DFT results

## rock-salt ScN (space group Fm-3m), +1.2% uniaxial strain along [110]
PET-MAD-S 1.6 (machine-learned potential) results
min. optical phonon freq. at Γ (imag. as negative): 348.1 cm⁻¹

## AlIn3P4 (space group P-43m)
PET-OMat-S (machine-learned potential) results
min. optical phonon freq. at Γ (imag. as negative): 64.53 cm⁻¹